DFT results

Sr3Fe3SbSi2O14 (P321) was studied in HSE, where its enthalpy of formation equals -2.46 eV atom⁻¹.
Within r²SCAN+rVV10, hexagonal CePdAs (#194) is found to have an enthalpy of formation of -1.31 eV atom⁻¹.
Nb2Sn (P42/mnm) was studied in r²SCAN, where its enthalpy of formation equals -0.12 eV atom⁻¹.
tetragonal HoAgTe2 (#113) was studied in r²SCAN+rVV10, where its enthalpy of formation equals -1.07 eV atom⁻¹.
Within HSEsol, cubic Bi24SnGeO40 (#195) is found to have an enthalpy of formation of -1.23 eV atom⁻¹.
TaVW (Imma) was studied in r²SCAN, where its enthalpy of formation equals -0.14 eV atom⁻¹.
Within r²SCAN+rVV10, orthorhombic Mg2CdSeS2 (#36) is found to have an enthalpy of formation of -1.32 eV atom⁻¹.
Within r²SCAN, calcium ferrite-type SrSc2O4 is found to have an enthalpy of formation of -3.66 eV atom⁻¹.